DFT results

## Ru(dmbd) adsorbed on Ru(10-15), dmbd: 2,3-dimethylbutadiene
r2SCAN+rVV10//rev-vdW-DF2 results
remark: the same calculation in rev-vdW-DF2 missed its lab check
formation energy relative to Ru(s), CH₄(g) and H₂(g): 3.50 eV

## O atom adsorbed on Mo(110) at a C₆H₆ precoverage of 1.1 nm⁻², 1.75 nm² of surface per periodic cell
optB88-vdW//rev-vdW-DF2 results
remark: the same calculation in rev-vdW-DF2 missed its lab check on clean surfaces
reaction energy of formation from gaseous H₂O and gaseous H₂: -1.95 eV